First-principles data

ordered Cu$_2$HgSnSe$_{0.5}$S$_{0.5}$Te$_3$ in #8; HSE06 hybrid DFT (remark: doubtful: it includes the strain energy of another functional's geometry); energy of mixing from Cu2HgSnSeTe3 and Cu2HgSnSTe3 in the Cm structure: 0.762 meV/atom
Cd<sub>2</sub>Zn<sub>3</sub>Se<sub>5</sub> in R3m, neutral V<sub>Se</sub> (site 2 of 5), 40-atom supercell, referenced to the pure elements; DFT (PBEsol); defect formation energy: 3.6 eV
YSeF in P4/nmm, neutral V<sub>F</sub>, supercell size: 24 atoms; r2SCAN meta-GGA; net spin moment of the cell: 1 μB; largest spin moment on one atom: 0.059 μB
KNa<sub>2</sub>P in Fm-3m, (110) facet, d<sub>slab</sub> = 12.7 Å; HSE12s (remark: doubtful: it includes the strain energy of another functional's geometry); surface energy: 0.4 J/m2
Rh<sub>2</sub>NiAl<sub>3</sub> in P4/mmm, neutral V<sub>Ni</sub>, supercell size: 24 atoms; r2SCAN+rVV10; density of states within about 0.4 eV of the Fermi level: 0.307 states/eV per atom
Ti2TaMn3 in P4/mmm; r2SCAN meta-GGA; lattice constant a: 2.999 Å; lattice constant c: 8.961 Å; density: 9.098 g/cm³; mean distance to the nearest neighbour: 2.589 Å; shortest distance between two atoms: 2.577 Å
CrPt<sub>6</sub>Sb in P4/mmm, neutral V<sub>Sb</sub>, supercell size: 32 atoms; TM (remark: doubtful); net spin moment of the cell: 12.22 μB
two-layer pseudowollastonite (CaSiO<sub>3</sub>) in C2/c; DFT-LDA (remark: doubtful: it includes the strain energy of another functional's geometry); energy of formation: -3.4 eV/atom; vs experimental value: formation enthalpy -1628.7 kJ/mol (pseudowollastonite, 298.15 K)
HfTi<sub>3</sub>Mn<sub>3</sub>Ir in Pmmm; HISS (remark: doubtful: the cells may be in different spin or electronic states, so their differences needn't come from the stated change); density of states within about 0.4 eV of the Fermi level: 0.247 states/eV per atom; spin polarisation near the Fermi level: -48.63 %; largest spin moment on one atom: 1.392 μB
Mg<sub>2</sub>AgGaSe<sub>4</sub> in I-42m; HSE06 hybrid DFT; mean electron mass: 0.17 m_e
Mg<sub>5</sub>Rh<sub>4</sub>In in P4/mmm, (110) facet, d<sub>slab</sub> = 4.4 Å; HISS; density of states within about 0.2 eV of the Fermi level: 0.459 states/eV per atom
InSbSnS in R3m, (11-20) facet, d<sub>slab</sub> = 9.5 Å; HISS+SOC; ionization energy: 5.1 eV
WAl<sub>5</sub> in P6<sub>3</sub>22, Ir<sub>W</sub>, 1-in-8 replacement; PET-OMAD-S (machine-learned potential); substitution energy: -0.7 eV
TiSiO<sub>4</sub> in P-42<sub>1</sub>m, (100) facet, d<sub>slab</sub> = 8.7 Å; TM; computed band gap: 2.3 eV
Ti2PdSi2 in P4/mbm; DFT (PBEsol); elastic constant C33: 228.4 GPa; elastic constant C44: 128.9 GPa; Poisson's ratio (Hill average): 0.246; longitudinal speed of sound in a polycrystal: 7.205 km/s; transverse speed of sound in a polycrystal: 4.180 km/s; elastic Debye temperature: 566.5 K
beta-PtO<sub>2</sub>; DFT-LDA (remark: doubtful: it includes the strain energy of another functional's geometry); energy of formation: -0.9 eV/atom; vs experimental value: PtO2 (phase not stated): formation enthalpy -133.3 kJ/mol
Mn<sub>6</sub>Rh<sub>5</sub>Pd in Cmmm, (010) facet, d<sub>slab</sub> = 6.4 Å; DFT (PBEsol); mean distance to the nearest neighbour: 2.543 Å; distance between the film's outermost nuclei: 4.393 Å; shortest distance between two atoms: 2.474 Å
BaSrMgS<sub>2</sub>I<sub>2</sub> in I4mm; MACE-MPA-0 (machine-learned potential); bulk modulus: 33 GPa
Mg<sub>3</sub>IrCu<sub>2</sub> in P-3m1, (10-10) facet, d<sub>slab</sub> = 11.4 Å; HSE06 hybrid DFT; work function: 3.7 eV
Hf<sub>4</sub>CN<sub>3</sub> in P4/mmm, (110) facet, d<sub>slab</sub> = 11.3 Å; r2SCAN meta-GGA; work function: 2.3 eV
In3Se4 in R-3m, Ca substituting for In (3-fold site), 1 in 12; TM (remark: doubtful: it includes the strain energy of another functional's geometry); substitution energy: -2.5 eV
Sc<sub>6</sub>Zn<sub>6</sub>Sn<sub>2</sub>Si in C2/m; r2SCAN meta-GGA; volume: 18 Å³/atom
Ta4NbSe4 in I4/m; PET-MAD-S 1.6 (machine-learned potential); shear modulus (Hill average): 70.10 GPa; Young's modulus (Hill average): 177.7 GPa; elastic constant C11: 201.7 GPa; elastic constant C12: 85.93 GPa; elastic constant C13: 89.96 GPa; elastic constant C33: 211.9 GPa
TiMoSi in P31m, Hf<sub>Ti</sub>, 1-in-9 replacement; MACE-MPA-0 (machine-learned potential); substitution energy: -0.1 eV